When SeTi (space group Pnma) is calculated with PBEsol, the density of states within about 0.4 eV of the Fermi level is 0.617 states/eV per atom.

When a sheet of GeSb2Se2Te2 (space group R3m) (1 layer) is calculated with rVV10, the cleavage energy is 0.57 J/m².

When the (112̄0) face of ordered In₀.₅Ga₀.₅P₀.₇₅As₀.₂₅ (space group R3m) (10.2 Å film) is calculated with HSE06, the electron affinity is 3.89 eV.

When the (0001) face of AlSc₃ (space group P6₃/mmc) (9.9 Å film) is calculated with PBEsol, the surface energy is 1.42 J/m².